DFT results

Within PBEsol, Zr2Hf2CN3 (R-3m, no. 166) is found to have a V/N of 11.8 Å3/atom.